Simulation summary

crystal  symmetry  case  theory  remark  surface energy [J/m²]
SrPbHg6Ti8O24(01-12) slab  R-3  -  r2SCAN  -  1.03
half-Heusler LuNiBi(100) slab  -  spin polarization neglected  r2SCAN  may be polar  1.32
ZnCoS2  I-42d  (110) surface  r2SCAN  -  0.71
Ba3Sr3Ag4Te14  P-3  (01-11) surface  r2SCAN+rVV10  perhaps lowered by a distortion  0.49